Crystal; System; Theory; Remark; Result
a free-standing (111) film of 2 cation layers cut from monoclinic (P21/c) ZrO2; with 4 × (O replaced by 2 F) on each face per 49 Å² cell; PBEsol on r2SCAN+rVV10 geometries; not checked against measurements; "surface energy σ (mean of both faces, relative to the crystal and free HF and H2O at 0 K) -0.71 J m-2; ΔE vs. bulk m-phase (P21/c) and free HF and H2O at 0 K -551.1 meV per cation; ΔE per O → 2 F exchange vs. the bare slab (HF in, H2O out, negative if favorable) -1.520 eV; size of the vacuum-level shift from one face to the other 0.00 eV"
substrate-free HfO2 film 6 cation layers thick, cut parallel to the (100) plane of the monoclinic P21/c crystal; 2×1 surface cell, no adsorbates; one-shot HSE06 on r2SCAN+rVV10 orbitals and geometries; not checked against measurements; "surface energy σ (mean of both faces) 1.83 J m-2; energy with respect to the bulk monoclinic (P21/c) phase 516.7 meV per cation"
unsupported 8-cation-layer Hf0.5Zr0.5O2 (010) slab cleaved from the centrosymmetric orthorhombic Pbcn phase; orientation given in the axes of a 4.9 × 5.7 × 5.2 Å cell, Hf planes alternating with Zr planes, both faces clean; PBEsol on r2SCAN+rVV10 geometries; not checked against measurements; "surface energy σ (mean of both faces) 1.32 J m-2; energy with respect to the bulk monoclinic (P21/c) phase 412.6 meV per cation; parent-crystal ΔE vs. bulk monoclinic (P21/c) 146.2 meV per cation; size of the vacuum-level shift from one face to the other 0.44 eV"